{"formula": "Ba₂AuCu (110) surface", "sg": "Fm-3m", "case": "11.0 Å film", "xc": "HSE12s", "theoretical energy gap [eV]": 0.00}
{"formula": "HfZrAg (110) surface", "sg": "I4mm", "case": "6.8 Å film", "xc": "DFT (r2SCAN)", "WF [eV]": 3.75}
{"formula": "NbWO₄ (110) surface", "sg": "I4₁md", "case": "9.8 Å film", "xc": "v2-sregTM", "WF [eV]": 5.05}
{"formula": "InGa₃PSb₃", "sg": "P1", "xc": "SCAN+rVV10", "DOS within ~0.2 eV of E_F [states/eV per atom]": 0.034}
{"formula": "WCo₂Pt (100) surface", "sg": "I-4m2", "case": "9.1 Å film", "xc": "DFT-PBEsol", "net magnetization [μB/atom]": 0.42}
{"formula": "Nb₃AlC₂N₂", "sg": "P3m1", "case": "neutral vacant nitrogen site (Va(N)) (next to 1 Al and 3 Nb), 32-atom cell", "xc": "rMS-RPBEl", "DOS within ~0.4 eV of E_F [states/eV per atom]": 0.408}
{"formula": "Ba₄Ru₄AsP₃", "sg": "I4mm", "xc": "BEEF-vdW", "remark": "doubtful: it includes the strain energy of another functional's geometry", "heat of formation [eV per atom]": -0.80}
{"formula": "zinc metavanadate (110) surface", "sg": "Amm2", "case": "7.4 Å film", "xc": "hybrid DFT (HSE06)", "E_vac − E_CBM [eV]": 5.15}
{"formula": "LiNbO3-type MgTiO3", "sg": "R3c", "case": "Sn substituting for Mg, 1 in 8", "xc": "hybrid DFT (HSE06)", "theoretical max. energy gap near E_F [eV]": 3.107, "theoretical E_gap (HOMO-LUMO) [eV]": 1.893, "expt.": "undoped MgTiO3 (geikielite, R-3): band gap 3.7 eV"}
{"formula": "Y4Pd3Cu", "sg": "Pmm2", "xc": "AM05", "DOS within ~0.4 eV of E_F [states/eV per atom]": 0.687}
{"formula": "BaO", "sg": "P42/mnm", "xc": "DFT-PBEsol", "atomic volume [Å³ per atom]": 26.3}
{"formula": "discandium carbide", "sg": "P-3m1", "case": "cadmium dopant on a scandium site (Cd(Sc)), 1 in 18", "xc": "TM", "DOS within ~0.4 eV of E_F [states/eV per atom]": 0.720}
{"formula": "orthorhombic Pt₃Si", "xc": "MS0", "DOS within ~0.4 eV of E_F [states/eV per atom]": 0.326}
{"formula": "YGaN₂", "sg": "P3m1", "xc": "vdW-DF", "remark": "doubtful", "reciprocal of the direction-averaged inverse hole effective mass [m₀]": 1.676}
{"formula": "Sr₂AgB₂S₆", "sg": "C2/m", "xc": "DFT-PBEsol", "reflectivity at 589 nm [%]": 14.47, "index of refraction at 589 nm": 2.174, "extinction coefficient at 589 nm": 0.305, "index of refraction at 193 nm": 2.144, "extinction coefficient at 193 nm": 1.665}
{"formula": "MnCo₄Al₅ (110) surface", "sg": "P4/mmm", "case": "4.0 Å film", "xc": "MACE-MPA-0 (machine-learned potential)", "E_surf [J/m2]": 2.09}